{"compound": "MgSc₂Hf₃N₆", "space_group": "C2/m, monoclinic", "method": "DFT (r2SCAN)", "DOS(E_F) (with SOC) [per eV per atom]": 0.18, "cohesive energy with SOC [eV per atom]": 6.67}
{"compound": "Ca₂IrZn", "space_group": "Amm2, orthorhombic", "method": "DFT (r2SCAN)", "DOS(E_F) (with SOC) [per eV per atom]": 0.42, "cohesive energy with SOC [eV per atom]": 3.37}
{"compound": "Ni₂Pt₃Ag", "space_group": "P3̄m1, trigonal", "method": "DFT (r2SCAN)", "DOS(E_F) (with SOC) [per eV per atom]": 0.66}
{"compound": "WNi₄Ir", "space_group": "F4̄3m, cubic", "method": "DFT (r2SCAN)", "DOS(E_F) (with SOC) [per eV per atom]": 0.81, "cohesive energy with SOC [eV per atom]": 5.45}
{"compound": "Y₃ZnTe", "space_group": "C2/m, monoclinic", "method": "r2SCAN+rVV10", "DOS(E_F) (with SOC) [per eV per atom]": 0.54}
{"compound": "SrCa₂Au₂", "space_group": "Cmc2₁, orthorhombic", "method": "DFT (r2SCAN)", "DOS(E_F) (with SOC) [per eV per atom]": 0.55}
{"compound": "Ag₆Au₅Ga", "space_group": "Immm, orthorhombic", "method": "DFT (r2SCAN)", "DOS(E_F) (with SOC) [per eV per atom]": 0.28}
{"compound": "Sc₃HfCo₄", "space_group": "Pmmm, orthorhombic", "method": "DFT (r2SCAN)", "DOS(E_F) (with SOC) [per eV per atom]": 0.35, "cohesive energy with SOC [eV per atom]": 4.92}
{"compound": "La2Ag4Al3Sn", "space_group": "P-4m2", "method": "DFT (r2SCAN)", "DOS(E_F) (with SOC) [per eV per atom]": 0.52}
{"compound": "NaP2TeO8", "space_group": "C2/m", "method": "DFT (r2SCAN)", "DOS(E_F) (with SOC) [per eV per atom]": 0.16}
{"compound": "TiTa₄B₆", "space_group": "Cmmm, orthorhombic", "method": "DFT (r2SCAN)", "DOS(E_F) (with SOC) [per eV per atom]": 0.18, "cohesive energy with SOC [eV per atom]": 7.47}
{"compound": "Y₃MgRuIr₂Zn₂", "space_group": "Amm2, orthorhombic", "method": "DFT (r2SCAN)", "DOS(E_F) (with SOC) [per eV per atom]": 0.37, "cohesive energy with SOC [eV per atom]": 4.54}